HfTiZnGa in I-4m2, #119 | DFT (LDA) | formation energy: -0.38 eV per atom